Computed values

At the rev-vdW-DF2//r2SCAN+rVV10 level, bis(tert-butylimido)bis(dimethylamido)molybdenum adsorbed on bare molybdenum(110) (1.54 nm² cell) (remark: this method missed its lab check on desorption) shows an adsorption energy of the intact molecule, negative when bound of -4.66 eV. At the optB88-vdW//r2SCAN+rVV10 level, tetrakis(tert-butoxo)hafnium adsorbed on a full inhibitor layer of trimethoxy(propyl)silane (bound by Si(nPr)(OMe)3 → SiC5H13O2* + CH2O* + ½ H2; 2.0 per nm²) on bare tungsten(110) (1.48 nm² cell) (remark: not checked against measurements) shows an adsorption energy of the intact molecule, negative when bound of -1.41 eV. At the optB88-vdW//r2SCAN+rVV10 level, TiCl4 adsorbed on a full inhibitor layer of acetylacetone (enol) (bound by Hacac + NH2* → C5H7O2* + NH3; 3.4 per nm²), less one molecule per cell, on amorphous Si3N4 with 4.3 NH2 and 4.3 NH per nm² (1.16 nm² cell) (remark: not checked against measurements; one patch of a glass that a learned potential made; the slab has a lower form) shows an adsorption energy of the intact molecule, negative when bound of -1.14 eV. According to rev-vdW-DF2//r2SCAN+rVV10, tricarbonyl(trimethylenemethane)ruthenium adsorbed on a full inhibitor layer of tris(dimethylamino)(methyl)silane (bound by SiMe(NMe2)3 + H* → SiC5H15N2* + C2H7N; 1.4 per nm²), less one molecule per cell, on amorphous SiO₂ with 4.1 OH/nm² (1.45 nm² cell) (remark: not checked against measurements; one patch of a glass that a learned potential made; the slab has a lower form) has an adsorption energy of the intact molecule, negative when bound of -0.69 eV. At the rev-vdW-DF2//r2SCAN+rVV10 level, tricarbonyl(trimethylenemethane)ruthenium adsorbed on a full inhibitor layer of N,N-dimethylaniline (bound by PhNMe2 → C8H10N* + ½ H2; 1.9 per nm²), less one molecule per cell, on bare ruthenium(0001) (1.57 nm² cell) (remark: not checked against measurements) shows an adsorption energy of the intact molecule, negative when bound of -0.73 eV. At the optB88-vdW//r2SCAN+rVV10 level, H2 adsorbed on a full inhibitor layer of iodoethane (bound by EtI + H* → C2H5* + HI; 4.5 per nm²) on amorphous Al₂O₃ with 7.2 OH/nm² (1.11 nm² cell) (remark: r2SCAN+rVV10 missed its lab check on layers' densities and losses; one patch of a glass that a learned potential made; the slab has a lower form) shows an adsorption energy of the intact molecule, negative when bound of -0.17 eV. According to rev-vdW-DF2//r2SCAN+rVV10, HfCl4 adsorbed on a full inhibitor layer of ethanol (bound by EtOH → C2H5O* + ½ H2; 4.2 per nm²), less one molecule per cell, on bare platinum(111) (1.67 nm² cell) (remark: not checked against measurements) has an adsorption energy of the intact molecule, negative when bound of -1.43 eV. According to r2SCAN+rVV10, HfCl4 adsorbed on a full inhibitor layer of HCOOH (bound by HCOOH → CHO2* + ½ H2; 6.7 per nm²) on bare copper(111) (1.48 nm² cell) (remark: not checked against measurements; the inhibitors move aside, over an unknown barrier) has an adsorption energy of the intact molecule, negative when bound of -1.77 eV. At the optB88-vdW//r2SCAN+rVV10 level, RuO4 adsorbed on a full inhibitor layer of butylphosphonic acid (bound by BuPO3H2 → PC4H10O3* + ½ H2; 5.6 per nm²), less one molecule per cell, on clean TiN(100) surface (1.78 nm² cell) (remark: not checked against measurements; its electronic state is in doubt; the adsorbed precursor is ionized, so this holds only at about one per cell) shows an adsorption energy of the intact molecule, negative when bound of -1.36 eV. According to r2SCAN+rVV10, H2 adsorbed on bare tetragonal W2N(001), of the β-Mo2N type (1.46 nm² cell) (remark: not checked against measurements; the adsorbed molecule has a nearly broken bond; the slab has a lower form) has an adsorption energy of the intact molecule, negative when bound of -0.83 eV. According to rev-vdW-DF2//r2SCAN+rVV10, MoO2Cl2 adsorbed on hydroxylated monoclinic ZrO2(-111), with 4.5 bridging OH per nm² (1.33 nm² cell) (remark: not checked against measurements; includes a rearrangement of the surface) has an adsorption energy of the intact molecule, negative when bound of -2.22 eV. According to ωB97M-V//r2SCAN+rVV10, tetrakis(ethylmethylamido)hafnium adsorbed on a full inhibitor layer of acetylacetone (enol) (bound by Hacac + OH* → C5H7O2* + H2O; 3.3 per nm²) on amorphous HfO₂ with 6.7 OH/nm² (1.19 nm² cell) (remark: not checked against measurements; crowded by its periodic images; one patch of a glass that a learned potential made) has an adsorption energy of the intact molecule, negative when bound of -0.87 eV. At the optB88-vdW//r2SCAN+rVV10 level, tricarbonyl(trimethylenemethane)ruthenium adsorbed on amorphous TiO2 with 4.1 OH per nm² (1.46 nm² cell) (remark: not checked against measurements; one patch of a glass that a learned potential made) shows an adsorption energy of the intact molecule, negative when bound of -0.98 eV.